First-principles data

Formula	Case	Method	Remark	Folding-corrected band slope dE/dk at the Fermi surface relative to the undoped band's	Unfolded spectral weight at the Fermi wave vector k_F [%]	Site-projected band weight on Si (Fermi surface) [%]	Host band weight on the substitution site before doping (at the Fermi surface) [%]
AlAs (F-43m) with Si on 3.12% of the Al sites (6.8×10²⁰ cm⁻³)	periodic array of neutral dopants, at the undoped r2SCAN lattice, no spin-orbit coupling	HSE06 on r2SCAN geometries	not checked against measurements	0.94	90	8.2	1.8